First-principles data

Within DFT-PBEsol, wurtzite-kesterite CZSiS (+1.5% biaxial strain parallel to (001)) is found to have an energy relative to the unstrained cell of 3.952 meV/atom and a mean in-plane stress, positive in tension of 2.388 GPa.